{"compound": "HfO2(001) (monoclinic, clean surface)", "system": "ordered monolayer of the carboxylic acid C12H24O3 (R-COOH → RCOO* + H*, R = 11-hydroxyundecyl, H* on a surface anion), 2.53 molecules per nm², 2 per cell", "method": "rev-vdW-DF2", "remark": "this kind of calculation missed its lab check; such changes were mostly too negative; the surface may rebuild to a lower form; includes a rearrangement of the surface", "change in work function on coating (the step in the vacuum level, with no band bending) [eV]": -1.73}
{"compound": "bare NiAl(110)", "system": "ordered monolayer of the thiol C10H5F17S (R-SH → RS* + ½ H2, R = 1H,1H,2H,2H-perfluorodecyl), 2.89 molecules per nm², 1 per cell", "method": "r2SCAN+rVV10 on rev-vdW-DF2 geometries", "remark": "this kind of calculation missed its lab check; such changes were mostly too negative", "change in work function on coating [eV]": -0.13}